the reaction Ru(chd)(CO)* → Ru(chd)* + CO* on Ru(10-15), chd: 1,3-cyclohexadiene by optB88-vdW//rev-vdW-DF2 (remark: this method puts whole depositions too far uphill) -> reaction energy (each species adsorbed separately) -0.32 eV
splitting of the cyclic adsorbate CH2CHCHCHCHCH into adsorbed C6H6 and one hydrogen adatom on the (321) face of molybdenum by r²SCAN+rVV10//rev-vdW-DF2 (remark: not checked against measurements) -> reaction energy (each species adsorbed separately) -0.81 eV